Simulation summary

## amorphous indium-gallium oxide (2:1 In:Ga), O atom (bonded to 2 In and 2 Ga at 1.86 to 2.26 Å), defect-free, quenched sample 8
HSE06 on r2SCAN geometries results
remark: such values missed their lab check; a learned potential made the glass
quadrupole coupling C_Q of ¹⁷O: -2.49 MHz